DFT results

formula & symmetry & functional & optical reflectivity R at 450 nm [%] & optical reflectivity R at 550 nm [%] & optical reflectivity R at 633 nm [%] & optical reflectivity R at 650 nm [%] \\
\hline
ScZr3C2 & No. 164 & DFT (r2SCAN) & 35 & 29 & 39 & 41 \\
Ba3Cu4Si4 & No. 12 & DFT (r2SCAN) & 33 & 44 & 53 & 53 \\